With rev-vdW-DF2, we obtain for the reaction Ta(CH3O)* + H* → Ta* + CH3OH* on N-terminated ε-TaN(10-11) (remark: this method missed its lab check; only an estimate, as no saddle converged) an ETS − EIS, with the reactants adsorbed separately as the initial state of 3.12 eV.

With r²SCAN+rVV10, we obtain for sodium on the boron site in freestanding monolayer h-BN (remark: a lower bound, as the guest's own compounds aren't counted; not checked against measurements) a formation energy of the neutral defect under B-rich conditions, with μ_Na referenced to bcc Na of 7.02 eV and a formation energy of the neutral defect under N-rich conditions, with μ_Na referenced to bcc Na of 4.33 eV.

With HSE06, we obtain for an N atom (bonded to 3 Si at 1.74 to 1.79 Å; 3.2 Å from the defect's centre; 2.1 Å into the amorphous SiO2 from the interface) at a Si dangling bond (backed by three Si, a centre of the Pb family) (charge -1; 1.0 Å into the Si from the interface) in a stack of nitrided SiO2 on Si(001) (remark: one small model of the interface) a net charge on N from ground-state IAO population analysis of -1.10 e.

With PBE0-D3(BJ)//ωB97X-D3(BJ), we obtain for the gas-phase dissociative electron attachment e⁻ + SeMe(SiH3) → SeMe + SiH3⁻ (remark: not checked against measurements) a thermodynamic energy threshold E_thr at 0 K of 1.75 eV.

With ωB97M-V/SMD//B3LYP-D4 with no outer waters, we obtain for the aqueous conversion of [GeF(OH)3(H2O)] (trigonal bipyramidal, singlet) to [GeF(OH)3] (tetrahedral, singlet) (balanced by liquid water) (remark: not checked against measurements) a ΔG⦵ at 25 °C of -6.0 kJ/mol.

With transition-state theory on ωB97M-V//r²SCAN+rVV10, we obtain for the reaction O-H* + RuO4 → O-RuO3(OH)* at a full inhibitor layer of methanesulfonic acid (bound by MeSO3H + OH* → CH3SO3* + H2O; 3.4 per nm²), less one molecule per cell, on a-SiO₂ slab with 4.1 surface OH per nm² (1.45 nm² cell, gas at 10 Pa) (remark: not checked against measurements; one patch of a glass that a learned potential made; the slab has a lower form; with estimated vibrations) a log10 of the rate constant from the adsorbed state in s⁻¹ at 250 °C of -3.4.

With r²SCAN+rVV10, we obtain for a 3-atom Bi cluster on bare monoclinic HfO2(-111) (lowest heaped or upright form) (remark: the heaped form may be barely stable, or a saddle) a minimum Bi-Bi interatomic distance in the cluster of 2.81 Å, a d_min to surface O of 2.16 Å, a cluster charge by Bader (QTAIM) partitioning of 0.14 e, a total Hirshfeld spin moment of the cluster of 0.7 Bohr magnetons and an E_adh (vs. isolated cluster at its as-adsorbed geometry, positive if bound) of 1.60 eV.

Calculations on an O atom (bonded to 2 In and 1 Zn; 2.95 Å from the defect) at an O vacancy holding one H (charge +1; as H on metal; the missing O was bonded to 3 In and 1 Zn; nearest metals Zn at 2.1 Å, In at 2.1 Å, In at 2.6 Å, In at 3.1 Å and In at 3.2 Å) in amorphous indium zinc oxide with an atomic In:Zn ratio of 1:2 with HSE06 on r²SCAN geometries (remark: such values missed their lab check; a learned potential made the glass) yield a ¹⁷O NMR quadrupolar coupling parameter C_Q of -3.56 MHz.

Calculations on Zn incorporated on the Mg sublattice in MgO (space group #225) (in its lowest form at each charge) with r²SCAN (remark: not checked against measurements) yield a charge-state +1 relaxation volume, Fermi level pinned to the valence band edge of 1.0 Å3 and a relaxation volume in charge state +1 with the Fermi level at the conduction band minimum of 10.8 Å3.

With r²SCAN+rVV10, we obtain for the reaction Ru(dmpd)2 → C14H21Ru* + H* (by C-H scission; Ru(dmpd)2 = bis(2,4-dimethylpentadienyl)ruthenium) at a full inhibitor layer of (dimethylamino)trimethylsilane (bound by SiMe3(NMe2) → SiC5H14N* + ½ H2; 1.9 per nm²), less one molecule per cell, on bare Ru(0001) surface (1.57 nm² cell) (remark: the inhibitors move aside, over an unknown barrier) a Bader partial charge on the reacting Ru atom in the transition-state structure of 0.10 e, a Bader partial charge on the reacting C atom in the transition-state structure of -0.31 e and a Bader partial charge on the reacting H atom in the transition-state structure of -0.06 e.

With rev-vdW-DF2, we obtain for SiCl₂CH₃/PtSi(011), Si-terminated, axes b < a < c a total net Bader charge summed over the adsorbate atoms of -0.02 e, a ΔΦ_ads at an area of 1.58 nm² per adsorbate of 0.02 eV and an upper end of the adsorbate's harmonic vibrational spectrum of 3029 1/cm.

With RPBE//rev-vdW-DF2, we obtain for the CHC + O → C2 + OH reaction with all species adsorbed on Ni(111) (remark: not checked against measurements) a ΔEr (each adsorbed species calculated separately) of 0.75 eV.